- zinc-blende GaP [F-43m], N on P's site next to O on P's site, charge +1, atom: O with 3 Ga at 2.01 Å, part of the defect: PBEsol ΔSCF on r²SCAN geometries (remark: such values missed their lab check; one k-point can split like atoms by about 0.3 eV) core-level O 1s binding-energy shift (relative to O on P's site at charge +1) -0.03 eV
- OH-terminated amorphous InGaZnO<sub>4</sub> (6.9 OH nm⁻²), O atom (in Br2HOSn; bonded to H and Sn, and to Ga of the surface) of the adsorbed product of the step O-SnBr3* + H2O → O-SnBr2(OH)* + HBr (earlier: SnBr4 binds at O-H and loses Br as HBr), coverage 0.86 per nm²: r²SCAN ΔSCF on r²SCAN+rVV10 geometries (remark: not checked against measurements; one small patch, and a learned potential made the glass; the surface is metastable, as it has a lower form; the product may have lower forms) core-level O 1s binding-energy shift (relative to O bonded to 2 H in gaseous H2O) -2.90 eV, initial-state part of the O 1s shift (relative to O bonded to 2 H in gaseous H2O) 0.27 eV, final-state (screening) part of the O 1s shift (relative to O bonded to 2 H in gaseous H2O) -3.17 eV
- 4H-SiC substrate with its polar faces covered by nitrided SiO<sub>2</sub>, O atom (bonded to 2 Si at 1.59 to 1.61 Å with an angle of 138°; 4.2 Å from the defect's centre; 3.0 Å into the amorphous SiO2 from the interface at the Si face (0001) of 4H-SiC) at interstitial H (charge +1; 1.4 Å into the amorphous SiO2 from the interface at the Si face (0001) of 4H-SiC) in a stack: PBEsol ΔSCF on HSE06 geometries (remark: atoms' shifts narrowly missed their lab check; one small model of the interface) core-level O 1s binding-energy shift (relative to the same atom without the defect) 0.37 eV, initial-state part of the O 1s shift (relative to the same atom without the defect) 0.42 eV, final-state (screening) part of the O 1s shift (relative to the same atom without the defect) -0.05 eV
- monoclinic HfO2(001) between TiN(111) electrodes, O atom (bonded to 3 Hf at 2.01 to 2.12 Å; 2.4 Å from the defect's centre; 3.2 Å into the monoclinic HfO2(001) from the electrode's outer plane) at interstitial H (0.9 Å outside the electrode's outer plane) in a stack: r²SCAN ΔSCF (remark: atoms' shifts narrowly missed their lab check; one small model of the interface) core-level O 1s binding-energy shift (relative to the same atom without the defect) -0.01 eV